Computed values

* pyrite-type silicon diphosphide (Pa$\bar{3}$), (110) slab, terminated by SiP$_{2}$ (out of Si$_{2}$P$_{2}$), with P beneath: r2SCAN E$_{vac}$ − E$_{F}$ 5.02 eV
* Heusler ScPd$_{2}$Sn (Fm$\bar{3}$m), (111) slab, terminated by half a layer of Sn, with Pd beneath: r2SCAN E$_{vac}$ − E$_{F}$ 4.65 eV
* LaRhIn$_{5}$ (P4/mmm), (001) slab, LaIn-terminated, with 2 In beneath: r2SCAN E$_{vac}$ − E$_{F}$ 3.09 eV
* Y2WO6 (P2/c), (013) surface, ending in half a plane of O over O, from the bulk band edges: r2SCAN valence band maximum below the vacuum level 7.05 eV
* Cu$_{2}$Mn$_{3}$O$_{8}$ (C2/m), (100) slab, Cu-terminated, with 2 O beneath: r2SCAN+U offset of the empty surface band minimum below the bulk CBM 0.47 eV, mean in-plane tensile surface stress -1.8 N/m
* In$_{2}$AlAs$_{3}$ (I$\bar{4}$m2), (001) slab, terminated by half a layer of In, with As and Al beneath, from the bulk band edges: r2SCAN+rVV10 valence band maximum below the vacuum level 4.84 eV
* BeZnSi2P4 (I-4), Si on Be's site: r2SCAN with HSE06 band edges (remark: further charges may be stable) unpaired-spin count for q = +2 0.00, unpaired-spin count for q = +1 1
* Ti$_{6}$O$_{2}$N (P$\bar{3}$1m), (0001) slab, terminated by half a layer of O, with 3 Ti beneath: r2SCAN mean in-plane tensile surface stress 0.0 N/m
* Ba$_{3}$Bi$_{2}$Se$_{6}$ (C2/m), (001) slab, Se-terminated, with Ba beneath: r2SCAN+rVV10 surface energy averaged over both terminations 0.46 J/m², mean tensile surface stress τ (in-plane average) 0.1 N/m
* MgB (R-3m), (01-12) surface, ending in Mg over B: r2SCAN outward displacement of the outermost Mg atoms relative to the slab centre 0.35 Å
* BaCe$_{2}$ZnS$_{5}$ (I4/mcm), (112) slab, terminated by half a layer of Zn$_{2}$S$_{2}$, with S beneath, from the bulk band edges: r2SCAN electron affinity χ 3.97 eV
* MgSeO$_{3}$ (magnesium selenite) (Pnma), O-site S (S$_{O}$), site 8d at 0.18 0.08 0.36, in the growth that favours it most: r2SCAN with HSE06 band edges (remark: further charges may be stable) E$_{f}$(q = +3, E$_{F}$ = E$_{VBM}$) 2.41 eV, E$_{f}$(q = +2, E$_{F}$ = E$_{VBM}$) 2.57 eV, E$_{f}$(q = +1, E$_{F}$ = E$_{VBM}$) 3.77 eV, E$_{f}$(q = 0, E$_{F}$ = E$_{VBM}$) 4.73 eV
* Sr$_{2}$SiS$_{4}$ (P2$_{1}$/m), (10$\bar{1}$) slab, Sr-terminated, with S beneath: r2SCAN specific surface energy 0.32 J/m²
* Re$_{6}$Se$_{7}$I$_{4}$ (R3c), I-site Br (Br$_{I}$), site 6a at 0 0 0.14, in equilibrium with the phases into which the crystal would decompose: r2SCAN+rVV10 with HSE06 band edges E$_{f}$(q = 0, E$_{F}$ = E$_{VBM}$) 0.29 eV
* Cu$_{3}$V$_{2}$O$_{9}$(O$_{2}$) (C2/m), (100) slab, terminated by 2 O, with 4 Cu beneath, from the bulk band edges: r2SCAN electron affinity χ 6.20 eV
* PdF$_{4}$ (palladium(IV) fluoride) (Fdd2), interstitial H atom (H$_{i}$): r2SCAN with HSE06 band edges zero-phonon transition energy for electron capture by the q = +1 defect 1.52 eV, reorganisation energy λ for electron capture by a centre of charge +1 0.34 eV, peak emission energy E$_{em}$ for electron capture at charge +1 (if radiative) 1.17 eV, full width at half maximum of the emission band at 300 K for electron capture at charge +1 0.35 eV
* gamma-tellurium(IV) oxide (P2$_{1}$2$_{1}$2$_{1}$), interstitial H atom (H$_{i}$), in the growth that favours it most: r2SCAN with HSE06 band edges E$_{f}$(q = +1, E$_{F}$ = E$_{VBM}$) -1.64 eV, E$_{f}$(q = 0, E$_{F}$ = E$_{VBM}$) 1.76 eV, E$_{f}$(q = -1, E$_{F}$ = E$_{VBM}$) 4.75 eV
* KH (potassium hydride) (Fm$\bar{3}$m), interstitial Li atom (Li$_{i}$), in equilibrium with the phases into which the crystal would decompose: r2SCAN with HSE06 band edges E$_{f}$(q = +1, E$_{F}$ = E$_{VBM}$) -2.15 eV, E$_{f}$(q = 0, E$_{F}$ = E$_{VBM}$) 2.21 eV
* Ga$_{7}$BN$_{8}$ (Cm), interstitial H atom (H$_{i}$): r2SCAN with HSE06 band edges charge-state transition level (+1/-1) referenced to the VBM 2.63 eV, charge-state transition level (+1/-1) under the CBM 0.77 eV
* K$_{2}$Zr(BO$_{3}$)$_{2}$ (R$\bar{3}$m), Zr-on-K antisite defect (Zr$_{K}$): r2SCAN with HSE06 band edges charge-state transition level (+3/+2) referenced to the VBM 2.56 eV, charge-state transition level (+3/+2) under the CBM 2.74 eV, charge-state transition level (+2/+1) referenced to the VBM 3.49 eV, charge-state transition level (+2/+1) under the CBM 1.81 eV, charge-state transition level (+1/0) referenced to the VBM 4.22 eV, charge-state transition level (+1/0) under the CBM 1.08 eV
* hexagonal molybdenum(IV) telluride, Mo-site Re (Re$_{Mo}$), in the growth that favours it most: r2SCAN+rVV10 with HSE06 band edges defect formation energy at mid-gap 0.78 eV
* (021) F<sub>6</sub>Rb<sub>2</sub>U surface (Cmcm), F-terminated, with Rb and 3 F beneath, from the bulk band edges: HSE06 valence band maximum below the vacuum level 5.27 eV
* GaAl$_{2}$P$_{3}$ (Cc), Al-site Mg (Mg$_{Al}$), site 4a at 0.5 0.08 0.5, in the growth that favours it most: r2SCAN with HSE06 band edges defect formation energy at mid-gap 0.70 eV
* Sb2Te2S (R-3m): r2SCAN+rVV10 Sb–S nearest-neighbor distance 2.92 Å, Sb–Te nearest-neighbor distance 2.97 Å